[HSE06 hybrid DFT] GaSiO3 [P-31m]: aa component of the lattice thermal conductivity tensor at 300 K (phonon Boltzmann equation, DFT-HSE06) = 50.75 W/m-K, bb component of the lattice thermal conductivity tensor at 300 K (BTE with HSE06 force constants) = 50.75 W/m-K, κL along c at 300 K (HSE06, phonon BTE) = 30.78 W/m-K, HSE06 BTE mean free path Λ50 at 50% thermal conductivity accumulation at 300 K = 309.8 nm, average lattice thermal conductivity without isotope scattering at 300 K from the Boltzmann transport equation using HSE06 = 44.69 W/m-K, four-phonon scattering fraction for heat-carrying phonons at 300 K (BTE, HSE06) = 2.5 %
[r2SCAN+U] maricite-type sodium iron phosphate: K0 = 95 GPa
[an optimally tuned hybrid with spin-orbit coupling] NbTaAg2O6 [R3]: computed Eg = 4.52 eV
[HSE06 hybrid DFT] InSbS [Pbam]: computed smallest direct band-gap energy Eg,dir = 1.41 eV